Computed values

NiSi in Pnma, orthorhombic, manganese interstitial migration, lattice parameters b < a < c by r2SCAN meta-GGA (remark: not checked against measurements) -> migration energy along [010] 2.45 eV, activation energy for migration within the (100) plane 2.47 eV, upper-bound activation energy for migration in three dimensions 2.58 eV, formation energy of the highest transition state for Mn migration, referenced to bulk Mn 3.79 eV, E_int − E_min, with E_int for the true interstitial and E_min for the lowest-energy form, on a host site 1.27 eV, interstitial migration energy Em along a path that never takes a substitutional site 1.21 eV
the Al adatom on Al-terminated fluorite AuAl2(111), ideal cut, lowest-energy termination by r2SCAN meta-GGA (remark: this method missed its lab check on pure metals' adatoms; this ideal face wouldn't be stable in equilibrium) -> activation energy for migration 0.85 eV
polar orthorhombic HfO2 in Pca21, orthorhombic, argon interstitial migration, path: the lowest for long-range travel along one line, charge 0 by r2SCAN meta-GGA (remark: not checked against measurements) -> Em 1.54 eV, migration volume (positive if pressure raises the barrier) 0.4 Å^3, strain derivative of the migration barrier for biaxial strain in the (001) plane (tensile positive) 101 meV/%, strain derivative of the migration barrier for uniaxial stress along [100] (tensile strain positive) 66 meV/%
Ta2AlC in P63/mmc, hexagonal, vacancy-assisted tungsten migration, occupying the Al lattice site, associated with a missing Al atom by RPBE on r²SCAN geometries (remark: not checked against measurements; activation energies built on it missed their lab check) -> activation energy for migration within the (001) plane 1.38 eV, highest saddle-point energy for solute jumps, relative to the most stable solute–vacancy pair 1.38 eV
wurtzite GaN in P63mc, B migration by the interstitial mechanism, path: the lowest for long-range travel within one plane, charge +3 by DFT (PBEsol) (remark: not checked against measurements) -> Em 1.22 eV
TaSi2 in P6222, Au migration by the vacancy mechanism, on Si's site, paired with a vacancy of Si by PBEsol on r²SCAN geometries (remark: not checked against measurements; activation energies built on it missed their lab check) -> activation energy for migration within the (001) plane 0.89 eV, upper-bound activation energy for migration in three dimensions 0.92 eV, highest saddle-point energy for solute jumps, relative to the most stable solute–vacancy pair 0.83 eV
adsorbed Al atom on fcc-Al(331), bigger slab supercell, 135 atomic sites, without reconstruction by RPBE (remark: the same calculation in r2SCAN missed its lab check; a lower path may exist) -> energy barrier to migration at right angles to [-110] 0.72 eV
Y vacancy on Al/Y-terminated C15 Al2Y(110), unreconstructed surface, lowest-energy termination by RPBE (remark: the same calculation in r2SCAN missed its lab check on pure metals' adatoms; this ideal face wouldn't be stable in equilibrium) -> migration barrier along [-110] 0.72 eV, activation energy for diffusion along [-110] (formation + migration), stoichiometric crystal at 300 °C 1.06 eV
diffusion of the Ru vacancy along the coincidence interface of RuAl(110) with Si-terminated 3C-SiC(111), 13:20 coincidence cell, rotation angle 16.1°, SiC strained by 0.8% and -1.3% by RPBE (remark: the same calculation in r2SCAN missed its lab check; an idealized interface) -> migration barrier along [001] 2.66 eV, migration barrier along [1-10] 2.66 eV, minimum migration barrier over directions, relative to the bulk value 0.69 eV, migration barrier in the easiest direction minus the bulk's, plus the segregation energy -0.18 eV
NiAl in Pm-3m, Ga migration by the vacancy mechanism, on Ni's site, paired with a vacancy of Ni by RPBE on r²SCAN geometries (remark: not checked against measurements; an upper bound; activation energies built on it missed their lab check) -> 3D migration barrier 2.48 eV, highest saddle-point energy for solute jumps, relative to the most stable solute–vacancy pair 0.98 eV
Ti2AlN in P63/mmc, hexagonal, vacancy-assisted silicon migration, occupying the Al lattice site, associated with a missing Al atom by PBEsol on r²SCAN geometries (remark: not checked against measurements; activation energies built on it missed their lab check) -> activation energy for migration within the (001) plane 0.81 eV, highest saddle-point energy for solute jumps, relative to the most stable solute–vacancy pair 0.66 eV
Mo5Si3 in I4/mcm, tetragonal, Si–vacancy pair on the Mo sublattice by r2SCAN meta-GGA (remark: this method missed its lab check on diffusion in compounds) -> migration energy Em (∥ c) 2.53 eV, activation energy for diffusion along c (formation + migration), stoichiometric crystal at 300 °C 5.56 eV, migration barrier along the c axis relative to the lowest metastable state on the path 2.13 eV
Cu2O in Pn-3m, cubic, lithium interstitial migration, path: the lowest for long-range travel, charge +1 by DFT (PBEsol) (remark: not checked against measurements) -> Em 0.11 eV, migration volume (positive if pressure raises the barrier) 3.6 Å^3, dE_m/dε for in-plane biaxial strain, (001) plane (ε > 0 in tension, min. over orientations) -15 meV/%, biaxial strain sensitivity of the activation energy for migration, (001) plane, tension positive, signed maximum over orientations 1 meV/%, min. dE_m/dε over orientations (uniaxial stress ∥ [110], tensile ε > 0) -30 meV/%, maximum strain derivative of the migration barrier over orientations, uniaxial stress along [110] (tensile strain positive) 25 meV/%
diffusion of the interstitial H along the (112)[1-10] symmetric tilt grain boundary in C11b WSi2 by RPBE (remark: not checked against measurements) -> migration barrier along [1-10] 0.72 eV, migration barrier along [11-1] 1.17 eV, minimum migration barrier over directions, relative to the bulk value 0.41 eV, migration barrier in the easiest direction minus the bulk's, plus the segregation energy -0.63 eV
HfZrO4 in Pc, Fe migration by the interstitial mechanism, an ordered alloy, path: the lowest for long-range travel along one line, charge 0 by DFT (PBEsol) (remark: not checked against measurements) -> Em 1.71 eV
Ta2C in P-3m1, trigonal, silicon interstitial migration by RPBE on r²SCAN geometries (remark: not checked against measurements) -> migration energy along [001] 3.28 eV, upper-bound activation energy for migration in three dimensions 3.33 eV, formation energy of the highest transition state for Si migration, referenced to bulk Si 7.02 eV, E_int − E_min, with E_int for the true interstitial and E_min for the lowest-energy form, on a host site 0.07 eV, interstitial migration energy Em along a path that never takes a substitutional site 3.26 eV
adsorbed Rh atom on the Si termination of B20 RhSi(111), unreconstructed surface, lowest-energy termination by DFT (PBEsol) (remark: the same calculation in r2SCAN missed its lab check on pure metals' adatoms; this ideal face wouldn't be stable in equilibrium) -> activation energy for migration 2.22 eV
diffusion of the Ru vacancy in bulk RuAl by DFT (PBEsol) (remark: the same calculation in r2SCAN missed its lab check) -> migration energy barrier 2.19 eV
MgO in Fm-3m, cubic, vacancy-mediated aluminum diffusion on the magnesium sublattice, path: the lowest for long-range travel, charge -1 by r2SCAN meta-GGA (remark: not checked against measurements) -> Em 2.23 eV
diffusion of the Si vacancy along the coincidence interface of tetragonal WSi2(110) with Ti-terminated TiN(111), 4:9 coincidence cell, rotation angle 0.2°, TiN strained by 1.2% and 0.4% by r2SCAN meta-GGA (remark: this method missed its lab check; an idealized interface) -> migration barrier along [-111] 1.79 eV, activation energy for in-plane migration normal to [-111] 1.79 eV, minimum migration barrier over directions, relative to the bulk value 1.11 eV, migration barrier in the easiest direction minus the bulk's, plus the segregation energy -0.03 eV
ZrN in Fm-3m, cubic, zirconium vacancy (V_Zr) diffusion, host-atom diffusion by RPBE on r²SCAN geometries (remark: not checked against measurements; activation energies built on it missed their lab check) -> 3D migration barrier 4.17 eV
Al3Zr in Pm-3m, cubic, V_Al center by DFT (PBEsol) (remark: the same calculation in r2SCAN missed its lab check on diffusion in compounds) -> Em 0.94 eV, activation energy for diffusion (formation + migration), stoichiometric crystal at 300 °C 1.64 eV
single titanium atom adsorbed on the Si/Ti-terminated (010) face of TiSi in the FeB structure, ideal truncation of the bulk crystal by RPBE (remark: the same calculation in r2SCAN missed its lab check on pure metals' adatoms; its lowest form is Ti on Si's site plus Si adatom; uses lower magnetic states in which it wasn't relaxed; this ideal face wouldn't be stable in equilibrium) -> energy barrier to migration at right angles to [001] 1.42 eV, E_f + Em, diffusion ⊥ [001], stoichiometric, 300 °C 2.40 eV, height of the saddle point above the unreconstructed defect for motion across [001] 0.82 eV
face-centered cubic Au, vacancy-mediated manganese diffusion on the gold sublattice, path: the lowest for long-range travel by RPBE -> Em 0.67 eV